First-principles data

NiErGe (#62) was studied in DFT-r2SCAN, where its resistivity–mean free path product along the worst axis equals 22.8 ×10⁻¹⁶ Ω m².
Within r2SCAN+rVV10, VFe$_{2}$Se$_{4}$ (#8) is found to have a resistivity–mean free path product along the worst axis of 558 ×10⁻¹⁶ Ω m².
Mg$_{2}$B (#166) was studied in DFT-r2SCAN, where its resistivity–mean free path product along the worst axis equals 16.5 ×10⁻¹⁶ Ω m².
Ni$_{3}$Co$_{2}$ (#43) was studied in DFT-r2SCAN, where its resistivity–mean free path product along the worst axis equals 11.6 ×10⁻¹⁶ Ω m² and its spin polarization of the current equals 80 %.
Within DFT-r2SCAN, LaHfNi2 (P4/mmm) is found to have a resistivity–mean free path product along the worst axis of 14.6 ×10⁻¹⁶ Ω m².
Within DFT-r2SCAN, gamma-AlCe$_{3}$ is found to have a resistivity–mean free path product along the worst axis of 33.7 ×10⁻¹⁶ Ω m² and a spin polarization of the current of -48 %.
Fe$_{4}$YSb$_{2}$ (#136) was studied in DFT-r2SCAN, where its resistivity–mean free path product along the worst axis equals 30.5 ×10⁻¹⁶ Ω m² and its spin polarization of the current equals 13 %.
Within DFT-r2SCAN, Ti3NbSn2 (Cmmm) is found to have a resistivity–mean free path product along the worst axis of 23.9 ×10⁻¹⁶ Ω m² and a spin polarization of the current of 28 %.